DFT results

Crystal  Space group  Theory  Density [g/cm³]  Energy above competing phases [meV/atom]  Cohesive energy [eV/atom]
FeNa3O4  P21, No. 4  GGA-PBE  2.58  -15  4.02